Formula  Space group  Case  Theory  Remark  Result
amorphous La2O3 with one added Au atom  -  q = +1, cell-to-cell mean  r²SCAN  a learned potential made the glass  Bader charge of Au (at the start of migration) 0.23 e; net spin moment (at the start of migration) 0.0 μB; distance from Au to its nearest atom (at the start of migration) 1.99 Å; strain energy of the glass (at the start of migration) 0.29 eV
uncovered (0001) face of cobalt  -  O atom (bonded to C; one of 3 alike) of intact adsorbed W(CO)6, areal coverage of 1.19 per square nanometer  r²SCAN ΔSCF on r²SCAN+rVV10 geometries  its lab check passed, but had no case like this; at best metastable, as a reacted form is lower; a charge-transfer final state, so the main line may lie higher  core-level O 1s binding energy (from the Fermi level, calibrated to one measured line) 532.31 eV
the reaction CH3C(CH3)OH* → CH3C(CH2)OH* + H* on W(110)  -  -  optB88-vdW//rev-vdW-DF2  not checked against measurements  reaction energy (each species adsorbed separately) -0.77 eV
2H-AlN  -  C–Zn complex (C_N–Zn_Al), minimum-energy configuration at every charge state  DD-r²SCAN  the pair may not be bound; not checked against measurements  lowest principal value of the elastic dipole (positive if it expands the crystal) (charge -2, Fermi level at the valence band top) -2.6 eV; middle principal value of the elastic dipole (positive if it expands the crystal) (charge -2, Fermi level at the valence band top) 20.9 eV; highest principal value of the elastic dipole (positive if it expands the crystal) (charge -2, Fermi level at the valence band top) 20.9 eV
GeSe2 in the amorphous state  -  one He atom, one amorphous cell, at the diffusion path's bottleneck, nearest atom 2.46 Å from its center in the gas-free matrix, minimum penetrant–matrix distance He–Se 2.82 Å  transition-state theory on r²SCAN+rVV10  not checked against measurements; a learned potential made the glass; uncertain by an order of magnitude or more; a real film may be far more permeable  log10 of the permeability in mol/(m s Pa) (that cell's, dilute gas, 25 °C) -17.4; log10 of the permeability in mol/(m s Pa) (that cell's, dilute gas, 200 °C) -15.7; log10 of the permeability in mol/(m s Pa) (that cell's, dilute gas, 400 °C) -14.9
amorphous indium-gallium oxide (2:1 In:Ga)  -  In atom (neighbours O at 2.13, 2.14, 2.17, 2.20, 2.24 and 2.62 Å; nearest metal Ga at 3.01 Å; 4.86 Å from the defect) at an O vacancy holding one H (charge 0; as H on metal; the missing O was bonded to 2 In and 2 Ga; nearest metals Ga at 1.9 Å, Ga at 2.1 Å, In at 2.2 Å, In at 2.6 Å and Ga at 3.4 Å)  HSE06 on r²SCAN geometries  not checked against measurements; a learned potential made the glass; the structure isn't a minimum in HSE06; it may ionize in a larger cell; this method's Ga and In couplings were 30 to 70% too small in two measured radicals; the isotropic part lacks core polarization; this form is never the stable one in HSE06  isotropic ¹¹⁵In hyperfine coupling 147 MHz; principal ¹¹⁵In hyperfine value (smallest in size) 144 MHz; principal ¹¹⁵In hyperfine value (middle in size) 144 MHz; principal ¹¹⁵In hyperfine value (largest in size) 152 MHz
LiF(100) slab  -  ligand transfer F* + PCl3 → Cl* + PFCl2, which hands Cl to a top Li atom (originally bonded to 5 F), periodic surface cell, 1.18 nm² in area  HSE06-D3(BJ)//r²SCAN+rVV10  not checked against measurements; the product has a lower form  reaction energy (from the separated reactants to the separated products) 1.55 eV
Ti(CH3)2* → Ti(CH3)* + CH3* on Si/Ti-terminated Ti5Si3(0001)  -  -  rev-vdW-DF2  the program warned about an electronic state  Ti-C distance in the transition state (breaking bond) 2.73 Å; magnitude of the transition state's imaginary frequency (rigid slab) 59 cm-1; net Bader charge on the adsorbate in the transition state -0.08 e; zero-point correction to the forward barrier -0.02 eV
Sc-doped polar orthorhombic Hf0.5Zr0.5O2 (Pca2₁) with Sc on 12.5% of cation sites and charge-compensating vacancies on 3.12% of O sites  -  +2% biaxial strain relative to the polar phase's (111) plane, lowest-energy orientation for this phase, one Hf14Zr14Sc4O62 SQS cell  r²SCAN  not checked against measurements; the polar phase is strongly distorted; the best-oriented polar phase is strongly distorted  energy relative to the polar Pca21 film 0.0 meV per formula unit
single In adatom at a close-packed step on vicinal Nb(110)  -  -  transition-state theory on r²SCAN+rVV10 with PBEsol's prefactor  this method missed its lab check on barriers; the program warned about an electronic state; the slab's magnetism may be an artefact  rate per path of hopping on the terrace (25 °C) 9.5e+09 s⁻¹; rate per path of hopping on the terrace (100 °C) 2.5e+10 s⁻¹
Zr at the Σ3 (112)[1-10] symmetric tilt grain boundary in fcc Rh  -  one solute atom per 0.71 nm²  RPBE  only its sign in r2SCAN was checked against measurements  Rice-Wang change in the work of separation per solute atom (negative if embrittling) (solute at its most stable site on either fracture surface) -0.03 eV
monoclinic ZrO2  P21/c  Mo on Zr's site, charge -1, spin 3/2, about C1 symmetry, nucleus: O with 3 Zr at 2.14 to 2.25 Å and 1 Mo at 2.16 Å, 2.16 Å from the atom with the most spin  HSE  -  isotropic ¹⁷O hyperfine coupling a 1.43 MHz; axial ¹⁷O hyperfine coupling b (A∥ = a + 2b) 1.08 MHz; quadrupole coupling eQVzz/h of ¹⁷O -1.56 MHz; field-gradient asymmetry η 0.31; net spin on the atom (in its Voronoi cell) 0.059 electrons; net s spin on the atom (in its PAW sphere) -0.001 electrons
La on Ti's site in amorphous Ti35Al15N50  -  mean over sites  RPBE on r²SCAN geometries  not checked against measurements; a learned potential made the glass  substitution energy (against bulk La and bulk Ti) 1.11 eV
aqueous ScF2(H2O)-OSc(OH)2(H2O) + H3PO4 reaction (Sc–O cleavage, Sc2O3 cluster model)  -  3 added explicit waters, c(etchant) = 1 mol/L, via initial addition of the new group to the metal  LC-ωPBE-D3(BJ)/SMD//B3LYP-D4  this method missed its lab check; includes the metal's uptake of water; the metal may hold too few waters; forms with a further bridge, which can be much lower, were left out  Gibbs energy of the reactant complex relative to the separated reactants (25 °C) -117.8 kJ/mol; Gibbs energy of the first transition state relative to the separated reactants (Sc-O forms, 25 °C) -104.8 kJ/mol; Gibbs energy of the first intermediate relative to the separated reactants (with the bond whole and a new group other than water on the metal, 25 °C) -148.0 kJ/mol; Gibbs energy of the second intermediate relative to the separated reactants (with the bond whole and a new group other than water on the metal, 25 °C) -119.0 kJ/mol; Gibbs energy of the third transition state relative to the separated reactants (Sc-O breaks, 25 °C) -106.7 kJ/mol; Gibbs energy of the product complex relative to the separated reactants (25 °C) -115.8 kJ/mol
BN  F-43m  vacancy of B, net spin 1 μB at charge -2 and 0 μB at charge -3  HSE  the carrier changes its orbital on the way; such barriers missed their lab check, and real ones can be far lower  classical capture barrier from the configuration-coordinate curves (electron capture at charge -2) 1.11 eV; Marcus capture barrier (electron capture at charge -2) 1.44 eV
Ag solute at the (11-24)[1-100] STGB in hcp Ru  -  taking the place of ruthenium atoms, 3.1 solute atoms per square nanometre  PBEsol + Landauer transport  the same calculation in r2SCAN missed its lab check on pure metals' clean boundaries; may not be converged  specific resistance added to the clean boundary's -0.060 fΩ m²; specific resistance 0.681 fΩ m²; mean electron reflection probability 54.4 %; Landauer conductance per area 0.7987 ×10¹⁵ S/m²
non-crystalline In–Ga–Zn oxide with [In]:[Ga]:[Zn] = 5:1:3  -  O atom (bonded to 2 In and 2 Zn; 3.46 Å from the defect) at an O vacancy (charge +2; the missing O was bonded to 1 In, 1 Ga and 1 Zn; nearest metals Ga at 1.8 Å, Zn at 2.1 Å, In at 2.4 Å, Zn at 3.3 Å and In at 3.4 Å)  HSE06 on r²SCAN geometries  such values missed their lab check; a learned potential made the glass  quadrupole coupling C_Q of ¹⁷O 1.60 MHz
S diffusion along the coherent interface of Ir(111) with Ru(0001)  -  commensurate 1:1 supercell, rotated 0°, with Ru strained 0.5%/0.5%  r²SCAN  this method missed its lab check; an idealized interface  energy of the substitutional S above the most stable state of S there 0.00 eV; energy of the pair of substitutional S and a vacancy on Ir sites above the most stable state of S there 0.84 eV; energy of the S interstitial or interstitialcy above the most stable state of S there 2.01 eV
H-decorated V_O near the interface between amorphous Al2O3 and the (-201) face of β-Ga2O3  -  0.7 Å into the a-Al2O3 from interface 2  HSE  one site in one model; the passivant doesn't stay bonded at the defect; its depth differs with its charge  net spin moment (charge state +3) 0.00 μB; length of the H atom's shortest bond, to O (charge state +3) 0.972 Å; intrinsic atomic orbital (IAO) charge of the H atom (charge state +3) 0.41 e
H-terminated Ge(111) (one H per top Ge atom) with 7.2 H per nm² replaced by F  -  periodic surface cell, 1.25 nm² in area  r²SCAN+rVV10  from a provisional projection  mean ICOHP of the intact back bonds to Ge before the modification (surface Ge bonded to 1 F of the added atoms) -5.29 eV; mean ICOHP of the intact back bonds to Ge after the modification (surface Ge bonded to 1 F of the added atoms) -5.45 eV
amorphous gallium-zinc oxide (1:2 Ga:Zn)  -  O atom (bonded to 1 Ga and 2 Zn at 1.81 to 1.98 Å) (the higher in coupling of 2 such), quenched structure 4, no defects  r²SCAN  such values missed their lab check; a learned potential made the glass  quadrupole coupling C_Q of ¹⁷O 5.17 MHz; field-gradient asymmetry η 0.66
magnesium oxide MgO  Fm-3m, No. 225  Zr-on-Mg substitution, charge 0, spin 1, about D4h symmetry, nucleus: Zr with 6 O at 2.21 to 2.28 Å, part of the defect and with the most spin  PBEsol on HSE06 geometries  hardly checked against measurements for such a metal; a mean over unlike nuclei or directions; much of the isotropic part may be the PAW potential's error; the isotropic part is numerically unsure by about 3 MHz; the orbital term is left out, and may be large; the isotropic part lacks core polarization  isotropic ⁹¹Zr hyperfine coupling a 67.9 MHz
C  Fd-3m  Be on C's site next to O on C's site, net spin 1 μB at charge -1 and 0 μB at charge -2  HISS  such values missed their lab check  relaxation energy (charge -1, from the geometry of charge -2) 0.29 eV; Huang Rhys factor (charge -1, from the geometry of charge -2) 3.8; effective phonon energy (charge -1, along the -1/-2 configuration coordinate) 77 meV; relaxation energy (charge -2, from the geometry of charge -1) 0.26 eV; Huang Rhys factor (charge -2, from the geometry of charge -1) 3.7; effective phonon energy (charge -2, along the -1/-2 configuration coordinate) 72 meV
gaseous Y(OAc)3  -  name: tris(acetato)yttrium  ωB97M-V//ωB97X-D3(BJ)  -  change in the cation's energy on relaxing from the neutral's geometry -0.86 eV